## ZnMg5O6 (P-4m2, tetragonal), under 1.5 GPa pressure
optPBE-vdW results
calculated minimum direct energy gap: 2.477 eV

## IrCrTe (Cmcm, orthorhombic), [010], [001] shear strain component = +2.4%
r2SCAN+D3(BJ) results
electronic density of states near the Fermi level (within about 0.2 eV): 0.351 states/eV per atom
energy relative to the unstrained structure: 1.126 meV per atom
shearing stress (τ): 0.761 GPa